| Crystal | Space group | System | Theory | Result |
|---|---|---|---|---|
| cubic CaNaSb | F-43m, #216 | - | r²SCAN | electron band mass 0.54 m₀ |
| GeSi2 | P-3m1 | -2.4% biaxial strain in the (0001) plane | HSE06 | atomic volume 20.1 Å3/atom |